Computed values

rev-vdW-DF2 run on SiHOC(CH₃)(CHC(CH₃)(O))* → acac* + SiH* on Ru(10-15), acac: acetylacetonate (remark: not checked against measurements; a bond is so stretched that an adsorbate may be little more than its pieces) finished: reaction energy at infinite separation of the adsorbed species = -0.48 eV
r2SCAN+rVV10//rev-vdW-DF2 run on surface reaction CH₃CH_ads → CH₃C_ads + H_ads on single-crystal Mo(111) (remark: not checked against measurements) finished: reaction energy at infinite separation of the adsorbed species = -0.70 eV